{"formula": "amorphous SiO2 with 4.1 OH per nm²", "case": "reaction [C4H10O3P]* + Ru(tmm)(CO)3 → [C4H10O3P]Ru(tmm)(CO)2* + CO (Ru(tmm)(CO)3 = tricarbonyl(trimethylenemethane)ruthenium) at a full inhibitor layer of butylphosphonic acid (bound by BuPO3H2 + OH* → PC4H10O3* + H2O; 3.4 per nm²), 1.45 nm² cell, gas at 10 Pa", "xc": "transition-state theory on ωB97M-V//r2SCAN+rVV10", "remark": "not checked against measurements; an unconfirmed saddle; one patch of a glass that a learned potential made; the slab has a lower form; with estimated vibrations", "log10 of the net rate per site in s⁻¹ at 150 °C, ignoring competing reactions": -13.4, "log10 of the net rate per site in s⁻¹ at 250 °C, ignoring competing reactions": -11.2, "log10 of the net rate per site in s⁻¹ at 350 °C, ignoring competing reactions": -9.6}
{"formula": "bare Ru(0001) slab", "case": "reaction [C4H7O]* + HfCp(NMe2)3 → NMe2* + [C4H7O]Hf(C5H5)(NMe2)2* (HfCp(NMe2)3 = (cyclopentadienyl)tris(dimethylamido)hafnium) at a full inhibitor layer of butanal (bound by butanal → C4H7O* + ½ H2; 3.8 per nm²), less one molecule per cell,, 10 Pa gas pressure, 1.57 nm² cell", "xc": "transition-state theory on rev-vdW-DF2//r2SCAN+rVV10", "remark": "not checked against measurements; from a constrained structure, not a true saddle; the product can fall back, so it assumes a further step that takes 1 s; with estimated vibrations", "log10 of the net rate per site in s⁻¹ at 150 °C, ignoring competing reactions": -9.3, "log10 of the net rate per site in s⁻¹ at 250 °C, ignoring competing reactions": -9.0, "log10 of the net rate per site in s⁻¹ at 350 °C, ignoring competing reactions": -10.4}
{"formula": "amorphous HfO₂ with 6.7 OH per 100 Å² of surface", "case": "reaction O-H* + MoO2Cl2 → O-MoO2Cl* + HCl at a full inhibitor layer of acetylacetone (enol) (bound by Hacac + OH* → C5H7O2* + H2O; 3.3 per nm²), less one molecule per cell,, 10 Pa gas pressure, 1.19 nm² cell", "xc": "transition-state theory on rev-vdW-DF2//r2SCAN+rVV10", "remark": "not checked against measurements; from a constrained structure, not a true saddle; one patch of a glass that a learned potential made; the products lie above the transition state; with estimated vibrations", "log10 of the net rate per site in s⁻¹ at 250 °C, ignoring competing reactions": 3.3, "log10 of the net rate per site in s⁻¹ at 400 °C, ignoring competing reactions": 2.9, "log10 of the net rate per site in s⁻¹ at 550 °C, ignoring competing reactions": 2.5}
{"formula": "amorphous Si3N4 with 4.3 NH2 and 4.3 NH per nm²", "case": "reaction Mo(CO)6 → MoC6O6(NH2)* (in which the surface's Si-N bond parts, with what it took from the surface in brackets) at a full inhibitor layer of benzotriazole (bound by benzotriazole + NH2* → C6H4N3* + NH3; 3.4 per nm²), less one molecule per cell,, 1.16 nm² cell, gas at 10 Pa", "xc": "transition-state theory on HSE06-D3(BJ)//r2SCAN+rVV10", "remark": "not checked against measurements; from a constrained structure, not a true saddle; its edge-sharing tetrahedra may be unusually reactive; one patch of a glass that a learned potential made; the final products' energy is unknown; the slab has a lower form; with estimated vibrations", "log10 of the net rate per site in s⁻¹ at 150 °C, ignoring competing reactions": -37.0, "log10 of the net rate per site in s⁻¹ at 250 °C, ignoring competing reactions": -30.0, "log10 of the net rate per site in s⁻¹ at 350 °C, ignoring competing reactions": -25.2}
{"formula": "amorphous Al2O3 with 7.2 OH per nm²", "case": "reaction O-H* + SiH3(nBu) → O-SiH2(nBu)* + H2 (SiH3(nBu) = butylsilane), 1.11 nm² cell, gas at 10 Pa", "xc": "transition-state theory on optB88-vdW//r2SCAN+rVV10", "remark": "r2SCAN+rVV10 missed its lab check on sticking probabilities; a higher saddle may lie on the way; includes a surface proton's move; one patch of a glass that a learned potential made; the slab has a lower form", "log10 of the net rate per site in s⁻¹ at 150 °C, ignoring competing reactions": -3.4, "log10 of the net rate per site in s⁻¹ at 250 °C, ignoring competing reactions": -3.2, "log10 of the net rate per site in s⁻¹ at 350 °C, ignoring competing reactions": -3.1, "log10 of the net rate per site in s⁻¹ at 450 °C, ignoring competing reactions": -3.0}
{"formula": "bare W(110) slab", "case": "reaction HfCl4 → HfCl3* + Cl* at a full inhibitor layer of butylphosphonic acid (bound by BuPO3H2 → PC4H10O3* + ½ H2; 5.4 per nm²), less one molecule per cell,, 10 Pa gas pressure, 1.48 nm² cell", "xc": "transition-state theory on rev-vdW-DF2//r2SCAN+rVV10", "remark": "not checked against measurements; from a constrained structure, not a true saddle; the inhibitors move aside, over an unknown barrier; the product can fall back, so it assumes a further step that takes 1 s; the reference layer relaxed to a lower form; the top may be a constrained point on the way into the layer; with estimated vibrations", "log10 of the net rate per site in s⁻¹ at 150 °C, ignoring competing reactions": -11.8, "log10 of the net rate per site in s⁻¹ at 250 °C, ignoring competing reactions": -12.3, "log10 of the net rate per site in s⁻¹ at 350 °C, ignoring competing reactions": -12.5}
{"formula": "bare Mo(110) slab", "case": "reaction MoO2Cl2 → MoO2Cl2* (between the inhibitors) at a full inhibitor layer of ethanethiol (bound by EtSH → C2H5S* + ½ H2; 5.9 per nm²), 10 Pa gas pressure, 1.54 nm² cell", "xc": "transition-state theory on rev-vdW-DF2//r2SCAN+rVV10", "remark": "not checked against measurements; from a constrained structure, not a true saddle; the adsorbed precursor is ionized, so this holds only at about one per cell; the inhibitors move aside, over an unknown barrier; the top may be a constrained point on the way into the layer; with estimated vibrations", "log10 of the net rate per site in s⁻¹ at 250 °C, ignoring competing reactions": -1.6, "log10 of the net rate per site in s⁻¹ at 400 °C, ignoring competing reactions": -1.3, "log10 of the net rate per site in s⁻¹ at 550 °C, ignoring competing reactions": -1.1}